Simulation summary

r2SCAN ΔSCF on r2SCAN+rVV10 geometries gives a surface Ti atom (bonded to 5 O, and to N of the adsorbate; 1.6 Å below the adsorbate-free surface's top heavy atom; one of 2 alike) beside intact adsorbed N2H4 on hydroxylated anatase TiO2(001), with 4.7 terminal OH per nm² (coverage 0.78 per nm²) (remark: the real surface's full reconstruction is left out; less sure for a transition metal in a compound) a ΔBE(Ti 2p3/2) vs. the substrate peak of -0.10 eV, an initial-state Ti 2p3/2 chemical shift referenced to the substrate signal of -0.26 eV and a Ti 2p3/2 XPS shift due to final-state effects, measured from the substrate's own peak of 0.16 eV. RPBE ΔSCF on r2SCAN+rVV10 geometries gives a surface Ti atom (bonded to 8 Si, and to Cl of the adsorbate; 0.1 Å above the adsorbate-free surface's top heavy atom; one of 2 alike) beside intact adsorbed WCl5 on bare C54-TiSi2(001) (coverage 0.64 per nm²) (remark: its lab check passed, but had no case like this; the thin slab distorts; the surface is metastable, as it has a lower form; at best metastable, as a reacted form is lower) a ΔBE(Ti 2p3/2) vs. the substrate peak of 0.65 eV.